PBEsol on r2SCAN+rVV10 geometries predicts that an isolated slab with 4 metal-atom layers built from bulk ferroelectric Pca21 HfO₂ in the (011) orientation (polar along c, added OH⁻/H⁺ ion pairs at 1 per 37 Å² cell, anion on the positive face and cation on the negative) (remark: not checked against measurements; the bare film is only metastable) has a reaction energy relative to the bare film per pair of charges added to the surfaces, with uptake of H₂O (negative if favorable) of -3.259 eV.

LDA on r2SCAN+rVV10 geometries predicts that a free-standing (001) slab of tetragonal (P42/nmc) ZrO₂ with 6 cation layers (Miller indices referred to a 3.6 × 3.6 × 5.2 Å cell, 1 HF adsorbed per 26 Å² surface cell on each side) (remark: not checked against measurements; the film left that phase as it relaxed, and what it became depends on the search; the bare film is only metastable) has an E_ads per HF on the clean slab (negative if exothermic) of -2.676 eV.

r2SCAN+rVV10 predicts that an isolated slab with 8 metal-atom layers built from bulk ferroelectric Pca21 Hf₀.₅Zr₀.₅O₂ in the (011) orientation (polar c axis, alternating Hf and Zr planes, 1 O per 37 Å² cell on each surface replaced by 2 F apiece, surfaces labeled by the as-cut polarization) (remark: not checked against measurements; the film left that phase as it relaxed, and what it became depends on the search; the bare film is only metastable) has an oxygen-to-fluorine substitution energy of the bare film per O replaced by 2 F (reactant HF, byproduct H₂O, negative if favorable) of -3.153 eV.